Simulation summary

Task: estimate the PET-OMat-S (machine-learned potential) result for CdMnSe2 (P3m1) (remark: not the ground state; without LO-TO splitting).
Answer: maximum zone-center phonon frequency (no LO-TO splitting) 201 cm-1